Calculated properties

AgN3O4 [#61] was studied in r2SCAN, where its Ag 4d orbital occupancy per atom equals 9.9, its centre of gravity of the occupied Ag 4d states with respect to the top of the valence band equals -1.20 eV, its N 2p orbital occupancy per atom equals 2.2, its centre of gravity of the occupied N 2p states with respect to the top of the valence band equals -6.39 eV, its O 2p orbital occupancy per atom equals 4.4 and its centre of gravity of the occupied O 2p states with respect to the top of the valence band equals -4.02 eV.

Within r²SCAN+U, Yb2Fe2O7 [Fd-3m] is found to have a D(EF) with spin-orbit interaction of 0.35 per eV per atom.

Within r²SCAN+U, AgNiAlF6 [#163] is found to have an EFG Vzz (Ag) of -2.48 ×10²¹ V/m², an EFG asymmetry parameter η at the Ag site of 0.00, an EFG Vzz (Ni) of 0.73 ×10²¹ V/m², an EFG asymmetry parameter η at the Ni site of 0.00, a Ni NQCC (absolute value) of 2.86 MHz and a highest ν_NQR(Ni) of 1.43 MHz.

Within r2SCAN, Ti2GaAl6 [#12] is found to have an interband imaginary permittivity ε″ at 0.5 eV of 52, an interband imaginary permittivity ε″ at 0.75 eV of 49, an interband imaginary permittivity ε″ at 1 eV of 50, an interband imaginary permittivity ε″ at 1.25 eV of 46, an interband imaginary permittivity ε″ at 1.5 eV of 36 and an interband imaginary permittivity ε″ at 2 eV of 32.

NaAgSr2Cl6 [R3] was studied in r²SCAN+rVV10, where its E_hull equals 63 meV/atom, its crystal binding energy relative to isolated atoms equals 3.87 eV per atom and its crystallographic density Dx equals 3.12 g/cm^3.

Within r²SCAN+U, Cs2SrNiF6 [#225] is found to have a Néel temperature of 0.93 K, a T_ord (mean field) of 1.3 K, a Curie-Weiss temperature θCW of -1.2 K and a magnon bandwidth of 0.33 meV.

Within r2SCAN, Y3Ru2Ag [#123] is found to have a NN Y–Ru separation of 2.89 Å and a NN Y–Ag separation of 3.17 Å.

SrPt2P [P6222] was studied in r2SCAN, where its NN Pt–P separation equals 2.31 Å and its NN Sr–Pt separation equals 3.16 Å.

Within r2SCAN, Y4TeS3 [#194] is found to have a centroid of the occupied S 3p PDOS (EF = 0) of -5.58 eV.

NiGa2Se4 [#1] was studied in r2SCAN, where its bulk elastic modulus equals 42 GPa.

Within r²SCAN+rVV10, KCmSe2 [#166] is found to have an electron band mass of 0.83 mₑ.

Within r2SCAN, CuIn [#191] is found to have an average net Bader charge per Cu atom of -0.26 e and an average net Bader charge per In atom of 0.26 e.